r2SCAN + Boltzmann transport predicts that Ti3B4 in No. 71 (remark: this method missed its lab check) has a phonon-limited electrical resistivity along a at 673 K of 24.2 μΩ cm, a b-axis phonon-limited resistivity at 673 K of 49.8 μΩ cm, an electron-phonon resistivity at 673 K along [001] of 53.4 μΩ cm and a phonon-limited electrical resistivity at 673 K, averaged over directions of 37.5 μΩ cm.

rev-vdW-DF2//r2SCAN+rVV10 gives Zr(NMe2)4 adsorbed on amorphous HfO2 with 6.7 OH per nm² (coverage 0.84 per nm², reacted: ZrC8H25N4 (with H from the surface, on Hf and O)) (remark: not checked against measurements; one small patch, and a learned potential made the glass; other products may be lower) a reactive adsorption energy E_ads vs. gas-phase adsorbate (more negative = stronger binding) of -2.41 eV.

HSE06 on r2SCAN geometries gives an In atom (bonded to 6 O at 2.11 to 2.33 Å) in In2O3 in the amorphous state (quenched structure 2, no defects) (remark: such values missed their lab check, which had only other elements; a learned potential made the glass) a ¹¹⁵In quadrupolar coupling constant C_Q of -163 MHz.

HISS gives oxygen vacancy near the interface of (0001)-oriented GaN with Al2O3 (4.7 Å into the amorphous Al2O3 from interface 2, the N face, (000-1), of GaN against Al2O3, total charge +1, reaction: H in the O vacancy → the vacancy + H on a nearby anion) (remark: one path at one site in one model; not checked against measurements) an activation barrier in the forward direction of 3.41 eV, a reverse barrier of 0.31 eV and a reaction energy, ΔE of 3.10 eV.